{"compound": "Mg2SSe", "space_group": "P4/mmm", "system": "+1.5% uniaxial strain along [110], other dimensions held", "method": "DFT-PBEsol", "minimum optical phonon frequency ω_min at the Γ point (imaginary modes negative) [cm-1]": 85.04}
{"compound": "SnHgSe2", "space_group": "P-6m2", "method": "rVV10", "average volume per atom [A^3/atom]": 36}
{"compound": "rock-salt PbTe", "method": "GW (G₀W₀@PBEsol)", "theoretical VBM–CBM gap [eV]": 1.1, "observed": "band gap = 0.3 eV (rock-salt)"}
{"compound": "SnSi3CGe3", "space_group": "Cm", "method": "DFT-PBE", "distance from carbon to the closest atom in its first coordination shell [Å]": 1.912, "maximum distance from C to its first-shell neighbors [Å]": 1.920}